Calculations on a randomly mixed alloy of Ge0.333Si2.667N4 (space group #176) with DFT-r2SCAN yield a volume of 10.6 Å³ per atom.